Computed values

| Formula | Space group | System | Method | Remark | Result | observed |
|---|---|---|---|---|---|---|
| RuTi | Pm$\bar{3}$m, #221 | using the VRu cell parameters | DFT (PBEsol) | - | average nearest-neighbour interatomic distance 2.572 Å; average nearest-neighbor distance at the 8-coordinate Ti site 2.572 Å | - |
| orthorhombic NiTiSi | Pnma, #62 | ε$_{biax}$ = -2% in the (001) plane | PET-OMAD-S (machine-learned potential) | - | energy difference ΔE with respect to the unstrained lattice 10.66 meV/atom; mean in-plane stress (negative in compression) -6.935 GPa | - |
| Zr$_{2}$CaSrO$_{6}$ | Imm2, #44 | - | DFT (PBEsol) | - | formation enthalpy -3.4 eV atom⁻¹ | - |
| anatase-type zirconium oxide | - | - | GW (G₀W₀@PBE) | - | calculated bandgap energy 5.6 eV | ZrO2 (phase not stated): band gap 5.6 eV |
| WNbS$_{3}$Se | P3m1, #156 | - | GFN1-xTB (tight binding) | without LO-TO splitting | highest optical phonon frequency at Γ 407 cm^-1 | - |
| YSrNa$_{3}$Se$_{4}$ | P$\bar{4}$3m, #215 | - | DFT (PBE) | - | volume 33 Å3/atom | - |
| MgCdSnGeO6 | R3 | -1% uniaxial strain along [1-100] | r2SCAN meta-GGA | - | reciprocal of the direction-averaged inverse hole effective mass 1.892 m_e | - |
| Ta$_{3}$Te$_{4}$ | P6$_{3}$/m, #176 | - | DFT (PBE) | - | formation enthalpy -0.3 eV atom⁻¹ | - |